Within r²SCAN+rVV10, the reaction Cu(acac)2 → Cu(acac)* + acac* (dissociative adsorption) on bare Rh(111) (0.99 nm² cell) (remark: crowded by its periodic images; r2SCAN+rVV10's magnetism here may be an artefact; the saddle covers only a later part of the step) is found to have a Bader charge of the reacting Rh atom at the transition state of 0.21 e and a Bader charge of the reacting Cu atom at the transition state of 0.70 e.